Cu (copper) in Fm-3m, manganese impurity atom on the (111) facet, Mn adatom at an fcc hollow site on the terrace, unreconstructed vicinal (557) surface, A-type steps, terrace width 12.4 Å, one Mn per 7.6 Å of step length by RPBE on rescaled PBEsol geometries → local magnetic moment on Mn 4.3 Bohr magnetons
TaSi2 (tantalum disilicide) in P6222, migration of the manganese interstitial by RPBE on r2SCAN geometries → m_Mn at the TS 0.92 Bohr magnetons
TaC in Fm-3m, Mn migration by the interstitial mechanism by optB86b-vdW on r2SCAN geometries → μ(Mn) in the lowest-energy state 0.68 Bohr magnetons
Al (aluminium) in Fm-3m, substitutional-interstitial Mn-N pair (Mn on the Al site), supercell: 108 sites, separation: 1.93 Å, shared host neighbors: none, Al neighbors of N: 3 by r2SCAN → local magnetic moment on Mn 3.30 Bohr magnetons, local magnetic moment on N 0.00 Bohr magnetons